Computed values

additional rhodium atom in the amorphous In₂O₃ matrix, charge -1, Fermi level at mid-gap, mean over cells' lowest sites by r2SCAN+rVV10 on r2SCAN geometries (remark: not checked against measurements; a learned potential made the glass) -> solution energy relative to bulk Rh 1.66 eV, dissolution energy with respect to a free Rh atom -4.13 eV